Computed values

compound & space group & theory & result \\
\hline
Ag$_{2}$SeS & Cm, No. 8 & r2SCAN & field gradient Vzz (Se) -14.2 ×10²¹ V/m²; field gradient's asymmetry (Se) 0.48; field gradient Vzz (S) -4.99 ×10²¹ V/m²; field gradient's asymmetry (S) 0.47; quadrupole coupling size (S) 8.38 MHz; highest NQR line (S) 4.34 MHz \\
ScZr3Mn8 & Cm & r2SCAN & field gradient Vzz (Sc) -1.34 ×10²¹ V/m²; field gradient's asymmetry (Sc) 0.05; quadrupole coupling size (Sc) 7.11 MHz; highest NQR line (Sc) 1.52 MHz \\